{"compound": "B3P2S", "space_group": "R-3m", "method": "r²SCAN+rVV10", "formation energy [eV/atom]": -0.41}
{"compound": "BaZnSbTe4", "space_group": "Pccm", "method": "DFT (r2SCAN)", "magnetic moment [μB/atom]": 0.00}
{"compound": "NbMn4Al8", "space_group": "I4/mmm", "method": "DFT (PBEsol)", "magnetic moment [μB/atom]": 0.00}
{"compound": "Pd2HfO5", "space_group": "Imm2", "method": "DFT (r2SCAN)", "volume [Å³/atom]": 12.8}